Ba5Ca (P4/mmm), (110) facet, 10.3-Å-thick slab / vdW-DF-cx / E_vac − E_F: 0.7 eV
Ni2Cu2Al3 (R3m), (11-20) surface, 5.4 Å film / DFT-PBEsol / E_vac − E_F: 4.4 eV
MoPt3Pd3 (P63/m), (0001) facet, 4.5-Å-thick slab / DFT (r2SCAN) / E_vac − E_F: 5.3 eV
SrLaAu3 (Cmcm), (110) facet, 7.9-Å-thick slab / vdW-DF3-opt1 / E_vac − E_F: 3.1 eV